Simulation summary

- YHfNO2 (I212121): MACE-MPA-0 (machine-learned potential) (remark: without LO-TO splitting) highest Γ-point phonon frequency 810 cm^-1